Simulation summary

Calculations on InGaAlSb3 in P3m1 with MACE-MPA-0+D3(BJ) (machine-learned potential) yield an atomic volume of 30.6 Å³ per atom.